At the HISS level, As on Ga's site with added H near the interface of Al2O3 on As-terminated In0.5Ga0.5As(001) (distance from interface 1 8.3 Å, within In0.5Ga0.5As, upper (001) face ending in As and adjoining Al2O3) (remark: one site in one model; a metastable level in HSE06; the same calculation in HSE06 missed its lab check) shows a 0/-1 trap level above the In0.5Ga0.5As valence band edge of 0.82 eV.